DFT results

Within HSE06+SOC, holes in the valence band of antimony trisulfide (Sb2S3) (P-1) is found to have a thermopower S with 1e+18 carriers/cm³ at 900 K of 705 uV/K, a thermopower S with 1e+19 carriers/cm³ at 900 K of 507 uV/K, a thermopower S with 1e+20 carriers/cm³ at 900 K of 310 uV/K and a thermopower S with 1e+21 carriers/cm³ at 900 K of 133 uV/K.
Within r2SCAN+SOC, n-type carriers in tantalum dioxide (TaO2) (Pbca) (remark: The undoped crystal's own electrons and holes change the coefficient by 10 μV/K or more up to 10²⁰ per cm³ at 300 K, up to 10²⁰ at 600 K and up to 10²⁰ at 900 K, and the second set's often at heavier doping and lower temperature too. Those values hang on the overlap, and on giving electrons and holes the same relaxation time. r2SCAN can close a real gap. HSE06 gives these bands a gap of 0.45 eV) is found to have a thermopower S with 1e+18 carriers/cm³ at 900 K of -50 uV/K, a thermopower S with 1e+19 carriers/cm³ at 900 K of -51 uV/K, a thermopower S with 1e+20 carriers/cm³ at 900 K of -61 uV/K and a thermopower S with 1e+21 carriers/cm³ at 900 K of -64 uV/K.
Within HSE06+SOC, n-type carriers in SrCaYBiO6 (P-1) is found to have a thermopower S with 1e+18 carriers/cm³ at 900 K of -678 uV/K, a thermopower S with 1e+19 carriers/cm³ at 900 K of -480 uV/K, a thermopower S with 1e+20 carriers/cm³ at 900 K of -290 uV/K and a thermopower S with 1e+21 carriers/cm³ at 900 K of -130 uV/K.
Within r2SCAN+SOC, n-type carriers in Ga2Ge2O7 (C2/m) is found to have a thermopower S with 1e+18 carriers/cm³ at 900 K of -476 uV/K, a thermopower S with 1e+19 carriers/cm³ at 900 K of -282 uV/K and a thermopower S with 1e+20 carriers/cm³ at 900 K of -113 uV/K.